Simulation summary

Compound & Symmetry & Method & Remark & Result \\
\hline
TaGa2Co & F222, no. 22 & HSE06 & doubtful: the cell and its end members may not have kept one structure & alloy formation enthalpy from the I4/mmm parent compounds TaCo3 and TaGa3 272.1 meV/atom \\
Ta2Ga5Co & C222, no. 21 & GGA-PBEsol & doubtful: it relaxed to a cell whose proportions differ from the given one's by over 8% & alloy formation enthalpy from the I4/mmm parent compounds TaCo3 and TaGa3 63.77 meV/atom; VRH Poisson's ratio 0.294; polycrystalline P-wave velocity 4.856 km/s; vt (polycrystal) 2.622 km/s; Debye temperature from elastic constants 354.8 K \\